K4Na4SiGe3As8 in C2 by PET-OMAD-S (machine-learned potential) -> volume per atom 28 A^3/atom
O4TiV in Pmn2_1 by MACE-MPA-0 (machine-learned potential) -> volume per atom 17 A^3/atom